Simulation summary

We ran DFT (r2SCAN) on tetragonal intermetallic AgIn12Bi3 (space group No. 123) and found that its heat of formation is 0.0 eV/atom.
When monoclinic Y6CTe2 (space group No. 14) is calculated with r2SCAN+rVV10, the net magnetization is 0.2 μ_B/atom.
When monoclinic Sc4CAs (space group No. 15) is calculated with DFT (r2SCAN), the principal EFG component Vzz at the C site is -0.82 ×10²¹ V/m², the ηQ(C) is 0.74, the principal EFG component Vzz at the As site is -4.73 ×10²¹ V/m², the ηQ(As) is 0.03, the unsigned quadrupole coupling constant (QCC) of As is 35.6 MHz and the As NQR frequency ν_NQR (highest line) is 17.8 MHz.
When tetragonal Zr5H8 (zirconium hydride) (space group No. 87) is calculated with DFT (r2SCAN), the absorption cross section per unit volume of a small sphere in water from 400 to 700 nm is 19 μm²/μm³ and the absorption cross section per unit volume of a small sphere in water from 700 to 1350 nm is 6.2 μm²/μm³.
When tetragonal intermetallic MgAg6Sn2 (space group No. 136) is calculated with DFT (r2SCAN), the ρλ figure of merit along the worst transport axis is 15.3 ×10⁻¹⁶ Ω m².
We ran r2SCAN+rVV10 on monoclinic La4TcCl5 (lanthanum technetium chloride) (space group No. 12) and found that its average net Bader charge per La atom is 1.49 e, its average net Bader charge per Tc atom is -1.95 e and its average net Bader charge per Cl atom is -0.80 e.
When tetragonal intermetallic Ba2Cd (space group No. 139) is calculated with r2SCAN+rVV10, the reflectance (λ = 450 nm) is 46 %, the reflectance (λ = 550 nm) is 55 %, the reflectance (λ = 633 nm) is 59 % and the reflectance (λ = 650 nm) is 61 %.
When orthorhombic intermetallic MgRhIr2 (space group No. 74) is calculated with DFT (r2SCAN), the heat of formation is -0.2 eV/atom.